## rhombohedral Bi3SbTe6 (space group R-3m), neutral Bi vacancy, Bi-rich
r2SCAN+rVV10 results
formation energy E_f: 1.7 eV

## spinel Ni2GeO4, neutral Ni vacancy, Ni-rich
r2SCAN+U results
formation energy E_f: 5.0 eV

## hexagonal Sn6SiO8 (space group P6_3mc), neutral Si vacancy, Si-rich
r2SCAN results
remark: Another defect let the crystal relax to a form that is 5 meV per atom lower, so the crystal is unstable at 0 K
formation energy E_f: 10.5 eV

## CuPt-ordered GaAs0.5P0.5, neutral Ga vacancy, site 3a at 0 0 0, Ga-rich
r2SCAN results
formation energy E_f: 3.9 eV

## monoclinic Ba5Mo2O10 (space group Cc), neutral Ba vacancy, site 4a at 0.01 0.32 0.88, Ba-rich
r2SCAN+U results
formation energy E_f: 2.9 eV

## hexagonal Pr3UO6Cl3 (space group P6_3/m), neutral Cl vacancy, Cl-rich
r2SCAN results
formation energy E_f: 2.9 eV

## orthorhombic Na4Ag2BiP (space group Amm2), neutral Bi vacancy, Bi-rich
r2SCAN results
formation energy E_f: 2.4 eV

## cubic SrBi3 (space group Pm-3m), neutral Bi vacancy, Bi-rich
r2SCAN+rVV10 results
formation energy E_f: 0.6 eV